First-principles data

Within r2SCAN+rVV10 with HSE06 band edges, a film of Ag3Sn(100) (Pmmn) on HfO2(101) (P42/nmc) (remark: this method failed a lab check: a barrier's change between two metals on one substrate) is found to have an n-SBH of 2.36 eV and a p-SBH of 3.94 eV.